| Formula | Space group | Case | Functional | DOS within ~0.4 eV of E_F [states/eV per atom] |
|---|---|---|---|---|
| Mo3TiTe8 | Pmm2 | neutral Mo_Te (site 4 of 4), 24-atom simulation cell | MS-B86bl | 0.551 |
| NiFeCaSi2 | I-4m2 | - | HSE06 hybrid DFT | 0.277 |